DFT (r2SCAN) run on Ca3(BO3)2 in R-3c finished: theoretical density = 3.12 g/cm3, energy relative to the most stable decomposition products = -52 meV per atom, cohesive energy per atom = 6.39 eV/atom [observed: density 3.1 g/cm³ (takedaite, measured specific gravity)]
DFT (r2SCAN) run on MoGaGe2 in P42/mnm finished: theoretical density = 6.85 g/cm3, energy relative to the most stable decomposition products = 119 meV per atom, cohesive energy per atom = 4.07 eV/atom, DOS at the Fermi level = 0.09 per eV per atom
r2SCAN+D4 run on MgSb2Te4 in R-3m finished: theoretical density = 5.82 g/cm3, energy relative to the most stable decomposition products = 23 meV per atom
r2SCAN+rVV10 run on CuPt2O3 in Cccm finished: theoretical density = 11.55 g/cm3, energy relative to the most stable decomposition products = 26 meV per atom, cohesive energy per atom = 4.73 eV/atom
DFT (r2SCAN) run on ordered Na0.5Li0.5C6 in P-6m2 finished: theoretical density = 2.21 g/cm3, energy relative to the most stable decomposition products = 11 meV per atom, cohesive energy per atom = 6.72 eV/atom, DOS at the Fermi level = 0.17 per eV per atom
r2SCAN+rVV10 run on Li3Ag3PbBr8 in R-3m finished: theoretical density = 5.41 g/cm3, energy relative to the most stable decomposition products = 40 meV per atom, cohesive energy per atom = 3.00 eV/atom
r2SCAN+D4 run on Bi3Po2Te2 in R-3m finished: theoretical density = 8.68 g/cm3, energy relative to the most stable decomposition products = 48 meV per atom, DOS at the Fermi level = 0.49 per eV per atom
DFT (r2SCAN) run on MgPd2Sn in Fm-3m finished: theoretical density = 8.85 g/cm3, energy relative to the most stable decomposition products = -21 meV per atom, cohesive energy per atom = 3.95 eV/atom, DOS at the Fermi level = 0.34 per eV per atom
DFT (r2SCAN) run on AgCl in P6_3/mmc finished: theoretical density = 5.53 g/cm3, energy relative to the most stable decomposition products = 7 meV per atom, cohesive energy per atom = 2.72 eV/atom [observed: AgCl (Fm-3m): cohesive energy 533.3 kJ/mol (298 K); AgCl (face centered cubic, Fm-3m): density 5.56 g/cm³]
DFT (r2SCAN) run on Al2BiAs in I-42d finished: theoretical density = 5.18 g/cm3, energy relative to the most stable decomposition products = 35 meV per atom, cohesive energy per atom = 3.37 eV/atom
r2SCAN+rVV10 run on NF3 in Pa-3 finished: theoretical density = 2.16 g/cm3, energy relative to the most stable decomposition products = 6 meV per atom, cohesive energy per atom = 2.43 eV/atom
DFT (r2SCAN) run on Li5Sn2Bi in P4/nmm finished: theoretical density = 5.02 g/cm3, energy relative to the most stable decomposition products = 42 meV per atom, cohesive energy per atom = 2.52 eV/atom, DOS at the Fermi level = 0.26 per eV per atom
DFT (r2SCAN) run on stannite Cu2CdGeSe4 finished: theoretical density = 5.65 g/cm3, energy relative to the most stable decomposition products = 3 meV per atom, cohesive energy per atom = 3.27 eV/atom [observed: density 5.707 g/cm³ (stannite, 300 K, X-ray)]
DFT (r2SCAN) run on Rb2MoO4 in Fd-3m finished: theoretical density = 4.01 g/cm3, energy relative to the most stable decomposition products = 64 meV per atom, cohesive energy per atom = 4.85 eV/atom [observed: Rb2MoO4 (I, monoclinic, C2/m): density 3.877 g/cm³ (X-ray powder diffraction)]
r2SCAN+U run on CrIrF6 in R-3 finished: theoretical density = 6.29 g/cm3, energy relative to the most stable decomposition products = 10 meV per atom
r2SCAN+rVV10 run on ordered Cd0.5Zn0.5Te in I-42d finished: theoretical density = 5.77 g/cm3, energy relative to the most stable decomposition products = 4 meV per atom, cohesive energy per atom = 2.53 eV/atom